| crystal | symmetry | method | electronic DOS in a window of about ±0.2 eV centered on the Fermi energy [states/eV per atom] |
|---|---|---|---|
| GeSi2C2Sn | I-4m2 | vdW-DF-cx | 0.173 |